Computed values

DFT-r2SCAN run on MgGe(BO3)2 (R-3, No. 148) finished: maximum polar-mode LO frequency ωLO = 1431 cm-1
r2SCAN+U and HSE06 run on zinc aluminum chromium oxide (Zn2Al3CrO8) (R-3m, No. 166) finished: maximum polar-mode LO frequency ωLO = 816 cm-1
r2SCAN and r2SCAN+rVV10 run on Zn2TeSe (R3m) finished: maximum polar-mode LO frequency ωLO = 238 cm-1
DFT-r2SCAN run on SrCa2BN3 (P4/mmm, No. 123) finished: maximum polar-mode LO frequency ωLO = 1758 cm-1